* V3FeRu2 (P4/mmm): DFT-r2SCAN V 3d PDOS at E_F (states/eV/V atom) 1.39, Fe 3d PDOS at E_F (states/eV/Fe atom) 0.58, Ru 4d PDOS at E_F (states/eV/Ru atom) 0.47
* CaTa4N6 (Cmcm): DFT-r2SCAN Ca 3d PDOS at E_F (states/eV/Ca atom) 0.013, Ta 5d PDOS at E_F (states/eV/Ta atom) 0.31, N 2p PDOS at E_F (states/eV/N atom) 0.068
* ordered MnTe0.5Se1.5 (P-3m1): r²SCAN+rVV10 Mn 3d PDOS at E_F (states/eV/Mn atom) 0.22, Te 5s PDOS at E_F (states/eV/Te atom) 0.014, Te 5p PDOS at E_F (states/eV/Te atom) 0.52, Se 4p PDOS at E_F (states/eV/Se atom) 0.36
* La4Ir3 (I-43d): DFT-r2SCAN La 5d PDOS at E_F (states/eV/La atom) 0.64, La 4f PDOS at E_F (states/eV/La atom) 0.067, Ir 5d PDOS at E_F (states/eV/Ir atom) 0.23
* Y4ZnTe3 (Cmmm): r²SCAN+rVV10 Y 4d PDOS at E_F (states/eV/Y atom) 0.50, Zn 3d PDOS at E_F (states/eV/Zn atom) 0.009, Te 5s PDOS at E_F (states/eV/Te atom) 0.002, Te 5p PDOS at E_F (states/eV/Te atom) 0.067
* YScAg2 (Fm-3m): DFT-r2SCAN Y 4d PDOS at E_F (states/eV/Y atom) 0.83, Sc 3d PDOS at E_F (states/eV/Sc atom) 0.97, Ag 4d PDOS at E_F (states/eV/Ag atom) 0.062
* PdZn5 (Pmmn): DFT-r2SCAN Pd 4d PDOS at E_F (states/eV/Pd atom) 0.11, Zn 3d PDOS at E_F (states/eV/Zn atom) 0.005
* Ti2CoIr2CuGa2 (P-4m2): DFT-r2SCAN Ti 3d PDOS at E_F (states/eV/Ti atom) 0.87, Co 3d PDOS at E_F (states/eV/Co atom) 0.47, Ir 5d PDOS at E_F (states/eV/Ir atom) 0.40, Cu 3d PDOS at E_F (states/eV/Cu atom) 0.27, Ga 4s PDOS at E_F (states/eV/Ga atom) 0.032, Ga 4p PDOS at E_F (states/eV/Ga atom) 0.35
* La2IrCu (Amm2): DFT-r2SCAN La 5d PDOS at E_F (states/eV/La atom) 0.99, La 4f PDOS at E_F (states/eV/La atom) 0.094, Ir 5d PDOS at E_F (states/eV/Ir atom) 0.30, Cu 3d PDOS at E_F (states/eV/Cu atom) 0.073
* MgVGe (P4/nmm): DFT-r2SCAN V 3d PDOS at E_F (states/eV/V atom) 0.21, Ge 4s PDOS at E_F (states/eV/Ge atom) 0.003, Ge 4p PDOS at E_F (states/eV/Ge atom) 0.058
* Y2MgC (P63/mmc): DFT-r2SCAN Y 4d PDOS at E_F (states/eV/Y atom) 0.51, C 2p PDOS at E_F (states/eV/C atom) 0.11
* Heusler LuAu2In: DFT-r2SCAN Lu 5d PDOS at E_F (states/eV/Lu atom) 0.69, Lu 4f PDOS at E_F (states/eV/Lu atom) 0.001, Au 5d PDOS at E_F (states/eV/Au atom) 0.088, In 5s PDOS at E_F (states/eV/In atom) 0.041, In 5p PDOS at E_F (states/eV/In atom) 0.44
* HfGa3 (I4/mmm): DFT-r2SCAN Hf 5d PDOS at E_F (states/eV/Hf atom) 0.42, Ga 4s PDOS at E_F (states/eV/Ga atom) 0.042, Ga 4p PDOS at E_F (states/eV/Ga atom) 0.11
* Cu3Au12In (P4/mmm): DFT-r2SCAN Cu 3d PDOS at E_F (states/eV/Cu atom) 0.080, Au 5d PDOS at E_F (states/eV/Au atom) 0.11, In 5s PDOS at E_F (states/eV/In atom) 0.12, In 5p PDOS at E_F (states/eV/In atom) 0.49
* Y4PtTe2Se (P2/m): r²SCAN+rVV10 Y 4d PDOS at E_F (states/eV/Y atom) 0.76, Pt 5d PDOS at E_F (states/eV/Pt atom) 0.091, Te 5s PDOS at E_F (states/eV/Te atom) 0.006, Te 5p PDOS at E_F (states/eV/Te atom) 0.10, Se 4p PDOS at E_F (states/eV/Se atom) 0.048
* Sr2CuAg4Al5 (Amm2): DFT-r2SCAN Sr 4d PDOS at E_F (states/eV/Sr atom) 0.49, Cu 3d PDOS at E_F (states/eV/Cu atom) 0.071, Ag 4d PDOS at E_F (states/eV/Ag atom) 0.040, Al 3p PDOS at E_F (states/eV/Al atom) 0.30
* Gd2Ni12As7 (P-6): DFT-r2SCAN Gd 5d PDOS at E_F (states/eV/Gd atom) 0.46, Gd 4f PDOS at E_F (states/eV/Gd atom) 0.029, Ni 3d PDOS at E_F (states/eV/Ni atom) 0.59, As 4s PDOS at E_F (states/eV/As atom) 0.023, As 4p PDOS at E_F (states/eV/As atom) 0.29
* La2Ir (Pnma): DFT-r2SCAN La 5d PDOS at E_F (states/eV/La atom) 0.83, La 4f PDOS at E_F (states/eV/La atom) 0.086, Ir 5d PDOS at E_F (states/eV/Ir atom) 0.24
* MgAu7 (I4/mmm): DFT-r2SCAN Au 5d PDOS at E_F (states/eV/Au atom) 0.076
* HoPtAs (P63/mmc): DFT-r2SCAN Ho 5d PDOS at E_F (states/eV/Ho atom) 0.32, Pt 5d PDOS at E_F (states/eV/Pt atom) 0.083, As 4s PDOS at E_F (states/eV/As atom) 0.010, As 4p PDOS at E_F (states/eV/As atom) 0.094
* Nb4CrRu3 (P4/mmm): DFT-r2SCAN Nb 4d PDOS at E_F (states/eV/Nb atom) 0.82, Cr 3d PDOS at E_F (states/eV/Cr atom) 0.37, Ru 4d PDOS at E_F (states/eV/Ru atom) 0.79
* Fe5Ni (Cmmm): DFT-r2SCAN Fe 3d PDOS at E_F (states/eV/Fe atom) 0.39, Ni 3d PDOS at E_F (states/eV/Ni atom) 0.60
* MgZrNiRh (F-43m): DFT-r2SCAN Zr 4d PDOS at E_F (states/eV/Zr atom) 0.69, Ni 3d PDOS at E_F (states/eV/Ni atom) 0.71, Rh 4d PDOS at E_F (states/eV/Rh atom) 0.48
* MgZn4Ga (F-43m): DFT-r2SCAN Zn 3d PDOS at E_F (states/eV/Zn atom) 0.008, Ga 4s PDOS at E_F (states/eV/Ga atom) 0.11, Ga 4p PDOS at E_F (states/eV/Ga atom) 0.30
* YbCu4Ag (F-43m): DFT-r2SCAN Yb 5d PDOS at E_F (states/eV/Yb atom) 1.10, Yb 4f PDOS at E_F (states/eV/Yb atom) 1.15, Cu 3d PDOS at E_F (states/eV/Cu atom) 0.14, Ag 4d PDOS at E_F (states/eV/Ag atom) 0.030
* Y2Pd2Cu (Immm): DFT-r2SCAN Y 4d PDOS at E_F (states/eV/Y atom) 0.77, Pd 4d PDOS at E_F (states/eV/Pd atom) 0.13, Cu 3d PDOS at E_F (states/eV/Cu atom) 0.071
* FePd9Bi2 (P4/mmm): DFT-r2SCAN Fe 3d PDOS at E_F (states/eV/Fe atom) 1.38, Pd 4d PDOS at E_F (states/eV/Pd atom) 0.28, Bi 6s PDOS at E_F (states/eV/Bi atom) 0.035, Bi 6p PDOS at E_F (states/eV/Bi atom) 0.49
* Mg5Pd (Cmmm): DFT-r2SCAN Pd 4d PDOS at E_F (states/eV/Pd atom) 0.090
* SrCu5Zn7 (Imm2): DFT-r2SCAN Sr 4d PDOS at E_F (states/eV/Sr atom) 0.92, Cu 3d PDOS at E_F (states/eV/Cu atom) 0.095, Zn 3d PDOS at E_F (states/eV/Zn atom) 0.007
* Pd2ScF8 (C2/m): DFT-r2SCAN Pd 4d PDOS at E_F (states/eV/Pd atom) 0.41, Sc 3d PDOS at E_F (states/eV/Sc atom) 0.005, F 2p PDOS at E_F (states/eV/F atom) 0.032
* HfCrB4 (Cmmm): DFT-r2SCAN Hf 5d PDOS at E_F (states/eV/Hf atom) 0.29, Cr 3d PDOS at E_F (states/eV/Cr atom) 0.86, B 2p PDOS at E_F (states/eV/B atom) 0.062
* Cu2AuGeS4 (I-42m): DFT-r2SCAN Cu 3d PDOS at E_F (states/eV/Cu atom) 0.82, Au 5d PDOS at E_F (states/eV/Au atom) 0.72, Ge 4s PDOS at E_F (states/eV/Ge atom) 0.010, Ge 4p PDOS at E_F (states/eV/Ge atom) 0.055, S 3p PDOS at E_F (states/eV/S atom) 0.73